Computed values

crystal	system	method	remark	relative energy with respect to the ferroelectric Pca2_1 phase [meV per formula unit]
ZrO2 in the tetragonal P42/nmc phase with 6.25% scandium and 3.12% tungsten substitution on the cation sublattice	stress-free, one quasi-random Zr29Sc2WO64 cell	DFT (r2SCAN)	the same calculation in r2SCAN+rVV10 missed its lab check	24.6